{"compound": "Al2CuCo", "space_group": "I4/mmm, #139", "method": "PET-OMat-S (machine-learned potential)", "remark": "without LO-TO splitting", "maximum zone-center phonon frequency (no LO-TO splitting) [1/cm]": 341}
{"compound": "Nb3Ge2", "space_group": "P4/mbm, #127", "method": "PET-OMat-S (machine-learned potential)", "remark": "without LO-TO splitting", "maximum zone-center phonon frequency (no LO-TO splitting) [1/cm]": 276}